Calculated properties

When the monoclinic MnSc<sub>2</sub>Se<sub>2</sub>S<sub>2</sub> (100) surface (Cm) is calculated with r²SCAN, the E<sub>surf</sub> is 0.55 J/m^2.
We ran r²SCAN on the rhombohedral Co<sub>4</sub>GaSn<sub>3</sub> (11-20) surface (R3) and found that its E<sub>surf</sub> is 1.08 J/m^2.